Calculated properties

r²SCAN gives ScZr₅N₆ [C2/m] (species: N2) an energy to give off N2 of 7.34 eV per molecule and a mass that the first step gives off as N2 of 4.8 %.